First-principles data

Within r2SCAN meta-GGA, CaLa3Al8 in R3m is found to have a real part ε1 of the complex permittivity for 633 nm light of -4.8 and an ε2 at 633 nm of 26. Within r2SCAN meta-GGA, La2Pd8Sb in Amm2 is found to have a real part ε1 of the complex permittivity for 633 nm light of -2.7 and an ε2 at 633 nm of 22. CaNi2Cu in R3m was studied in r2SCAN meta-GGA, where its real part ε1 of the complex permittivity for 633 nm light equals -4.3 and its ε2 at 633 nm equals 16. TaNb2W3 in P4/mmm was studied in r2SCAN meta-GGA, where its real part ε1 of the complex permittivity for 633 nm light equals -4.4 and its ε2 at 633 nm equals 17. Within r2SCAN+rVV10, Sb3Se4 in C2/m is found to have a real part ε1 of the complex permittivity for 633 nm light of 13 and an ε2 at 633 nm of 24. Within r2SCAN meta-GGA, CaPt6Ga12 in R-3m is found to have a real part ε1 of the complex permittivity for 633 nm light of 4.5 and an ε2 at 633 nm of 32. BaInSi in P63/mmc was studied in r2SCAN meta-GGA, where its real part ε1 of the complex permittivity for 633 nm light equals 11 and its ε2 at 633 nm equals 16. FeNiRh in Imm2 was studied in r2SCAN meta-GGA, where its real part ε1 of the complex permittivity for 633 nm light equals -5.7 and its ε2 at 633 nm equals 27. Heusler UNi2In was studied in r2SCAN meta-GGA, where its real part ε1 of the complex permittivity for 633 nm light equals -0.26 and its ε2 at 633 nm equals 17. Within r2SCAN meta-GGA, Sc5Sn3 in P63/mcm is found to have a real part ε1 of the complex permittivity for 633 nm light of -0.58 and an ε2 at 633 nm of 21. Ta3VCr8 in P3m1 was studied in r2SCAN meta-GGA, where its real part ε1 of the complex permittivity for 633 nm light equals 11 and its ε2 at 633 nm equals 40. Mg3GeN in Pm-3m was studied in r2SCAN meta-GGA, where its real part ε1 of the complex permittivity for 633 nm light equals -1.0 and its ε2 at 633 nm equals 3.4. Pd8CuZn2 in C2/m was studied in r2SCAN meta-GGA, where its real part ε1 of the complex permittivity for 633 nm light equals -9.9 and its ε2 at 633 nm equals 20. Sc2ZrRh5Si2 in P4/mbm was studied in r2SCAN meta-GGA, where its real part ε1 of the complex permittivity for 633 nm light equals 5.1 and its ε2 at 633 nm equals 15. Within r2SCAN meta-GGA, LaIn in Cmcm is found to have a real part ε1 of the complex permittivity for 633 nm light of -2.9 and an ε2 at 633 nm of 24. Within r2SCAN meta-GGA, YCu4In6 in I-42m is found to have a real part ε1 of the complex permittivity for 633 nm light of -14 and an ε2 at 633 nm of 35. Within r2SCAN meta-GGA, Zr4NiGe in I422 is found to have a real part ε1 of the complex permittivity for 633 nm light of -5.7 and an ε2 at 633 nm of 15. LaCu6Ge2 in P4/mmm was studied in r2SCAN meta-GGA, where its real part ε1 of the complex permittivity for 633 nm light equals -7.3 and its ε2 at 633 nm equals 18. BaPt3GeSb in Cmcm was studied in r2SCAN meta-GGA, where its real part ε1 of the complex permittivity for 633 nm light equals 5.7 and its ε2 at 633 nm equals 20. Ba2Sr4As3O2 in I4/mmm was studied in r2SCAN+rVV10, where its real part ε1 of the complex permittivity for 633 nm light equals 5.1 and its ε2 at 633 nm equals 1.0. Within r2SCAN meta-GGA, Pt2RhIn in I4/mmm is found to have a real part ε1 of the complex permittivity for 633 nm light of -2.8 and an ε2 at 633 nm of 24. Within r2SCAN meta-GGA, YAgAu2Zn2 in P-3m1 is found to have a real part ε1 of the complex permittivity for 633 nm light of -9.4 and an ε2 at 633 nm of 18. LaAlBi2 in P6/mmm was studied in r2SCAN+rVV10, where its real part ε1 of the complex permittivity for 633 nm light equals -1.3 and its ε2 at 633 nm equals 19. PdPtZn3Sn2 in P63/mmc was studied in r2SCAN meta-GGA, where its real part ε1 of the complex permittivity for 633 nm light equals -8.8 and its ε2 at 633 nm equals 18.